Q: What does HSE06 give for ScRu₃C (Pm3̄m)?
A: The calculated energy gap is 0.00 eV.

Task: estimate the HSE06 result for AlNbO₄ (P2₁2₁2).
Answer: calculated energy gap 3.77 eV

Q: What does PBEsol give for Sn₂Si₂Ge (R3m) (-1.6% axial strain in the [0001] direction)?
A: The calculated energy gap is 0.00 eV.

Q: What does r2SCAN give for chalcopyrite ZnSnP₂ (-1.5% axial strain in the [110] direction)?
A: The calculated energy gap is 1.19 eV.
Experiment gives unstrained ZnSnP2 (chalcopyrite, I-42d) a band gap of 1.45 eV.

Task: estimate the GW (G0W0@HSE06) result for CsNaPH (P3m1) (at a pressure of 2 GPa).
Answer: calculated energy gap 3.06 eV

Q: What does PBEsol give for YHfZr (P3m1)?
A: The calculated energy gap is 0.00 eV.

Q: What does OFR2 give for Sn2CGe (P63mc) (-2.4% biaxial strain in the (10-10) plane)?
A: The calculated energy gap is 0.00 eV.

Task: estimate the LDA+SOC result for Ta₅NbC₄ (P4/m) (at a pressure of 6 GPa).
Answer: calculated energy gap 0.00 eV